First-principles data

Q: What does r2SCAN meta-GGA give for Y2Si5 [R-3m]?
A: The density is 3.84 g/cm3, the formation energy with respect to competing phases is 132 meV/atom, the cohesive energy per atom is 4.93 eV atom⁻¹ and the N(E_F) is 0.45 per eV per atom.

Task: estimate the r2SCAN+rVV10 result for Ag₄ZnS₃ [P1].
Answer: density 6.14 g/cm3, formation energy with respect to competing phases 50 meV/atom and cohesive energy per atom 3.22 eV atom⁻¹

Q: What does r2SCAN meta-GGA give for InGaO [P3m1]?
A: The density is 5.99 g/cm3, the formation energy with respect to competing phases is 322 meV/atom, the cohesive energy per atom is 3.55 eV atom⁻¹ and the N(E_F) is 0.10 per eV per atom.

Task: estimate the r2SCAN meta-GGA result for Pd6Cu7 [P63/mmc].
Answer: density 10.58 g/cm3, formation energy with respect to competing phases 29 meV/atom, cohesive energy per atom 4.08 eV atom⁻¹ and N(E_F) 0.33 per eV per atom

Q: What does r2SCAN meta-GGA give for Cu₂MoO₅ [C2/c]?
A: The density is 5.12 g/cm3, the formation energy with respect to competing phases is 105 meV/atom and the cohesive energy per atom is 4.78 eV atom⁻¹.

Q: What does r2SCAN+rVV10 give for Cu2HgSn2O4 [Pmn21]?
A: The density is 8.62 g/cm3, the formation energy with respect to competing phases is 90 meV/atom, the cohesive energy per atom is 4.25 eV atom⁻¹ and the N(E_F) is 0.11 per eV per atom.

Task: estimate the r2SCAN+rVV10 result for SnGe₂Sb [C2/m].
Answer: density 6.16 g/cm3, formation energy with respect to competing phases 58 meV/atom, cohesive energy per atom 3.55 eV atom⁻¹ and N(E_F) 0.22 per eV per atom

Task: estimate the r2SCAN meta-GGA result for PtGe3 [Pm-3m].
Answer: density 9.35 g/cm3, formation energy with respect to competing phases 325 meV/atom, cohesive energy per atom 4.26 eV atom⁻¹ and N(E_F) 0.32 per eV per atom

Q: What does r2SCAN+rVV10 give for Bi₂SiS₅ [P2₁/c]?
A: The density is 4.78 g/cm3 and the cohesive energy per atom is 3.69 eV atom⁻¹.

Q: What does r2SCAN meta-GGA give for PdHfO₄ [P2₁]?
A: The density is 8.74 g/cm3, the formation energy with respect to competing phases is 41 meV/atom and the cohesive energy per atom is 5.72 eV atom⁻¹.

Task: estimate the r2SCAN meta-GGA result for SrGe₂ (strontium digermanide) [R-3m].
Answer: density 4.85 g/cm3, cohesive energy per atom 3.72 eV atom⁻¹ and N(E_F) 0.129 per eV per atom

Q: What does r2SCAN meta-GGA give for YZn₂MoO₆ [R-3m]?
A: The density is 5.78 g/cm3, the formation energy with respect to competing phases is 225 meV/atom, the cohesive energy per atom is 5.17 eV atom⁻¹ and the N(E_F) is 0.20 per eV per atom.

Task: estimate the r2SCAN meta-GGA result for NbV₂As₃ [P-6m2].
Answer: density 6.84 g/cm3, cohesive energy per atom 4.76 eV atom⁻¹ and N(E_F) 0.315 per eV per atom

Task: estimate the r2SCAN+rVV10 result for PtO(SeO₄) [P2₁2₁2₁].
Answer: density 6.23 g/cm3, formation energy with respect to competing phases 103 meV/atom and cohesive energy per atom 3.83 eV atom⁻¹

Task: estimate the r2SCAN meta-GGA result for NaZnAl2N3 [P63/mmc].
Answer: density 3.83 g/cm3, formation energy with respect to competing phases 101 meV/atom and cohesive energy per atom 4.33 eV atom⁻¹

Task: estimate the r2SCAN+rVV10 result for NiSi₂S₅ [Pmma].
Answer: density 2.79 g/cm3 and cohesive energy per atom 4.38 eV atom⁻¹